Calculations on MgHfAg4 (space group Cmmm, no. 65) with HSE06 yield a volume per atom of 18 Å³/atom. Calculations on TiPtSi (space group P63mc, no. 186) with PET-OMat-S (machine-learned potential) yield a formation enthalpy of -0.9 eV/atom. Calculations on cubic perovskite MgRbCl3 with r2SCAN yield a calculated energy gap of 5.2 eV. Calculations on LiTiPdAl (space group F-43m, no. 216) with PET-MAD-S 1.6+D3(BJ) (machine-learned potential) yield a volume per atom of 14 Å³/atom. With r2SCAN, we obtain for PbSiGe6 (space group I-4, no. 82) a volume per atom of 24 Å³/atom. With HISS, we obtain for Zn2Hg2SeTe3 (space group P3m1, no. 156) a calculated smallest direct gap of 0.666 eV. Calculations on HfZrSe3Te (space group P3m1) with rev-vdW-DF2 (remark: without LO-TO splitting) yield a highest phonon wavenumber at q = 0 (without LO–TO splitting) of 248 cm⁻¹. Calculations on CaPdSiN (space group P4/nmm, no. 129) with TPSS (remark: doubtful: the k-mesh, or the interpolation on it, may be too coarse) yield a DOS within ~0.2 eV of EF of 0.164 states/eV per atom.